Within r2SCAN, a neutral aluminum monovacancy (VAl) (site 2 of 2) in In₃Al₂P₂As₃ (No. 8) (supercell size: 30 atoms) is found to have a mean outward relaxation of the nearest neighbours around the defect of -0.060 Å and a largest displacement of a host atom of 0.291 Å.

A neutral Se vacancy (site 1 of 2) in W2MoS4Se2 (P3m1) (36-atom cell, from the pure elements) was studied in MACE-MPA-0+D3(BJ) (machine-learned potential), where its energy of formation equals 2.58 eV.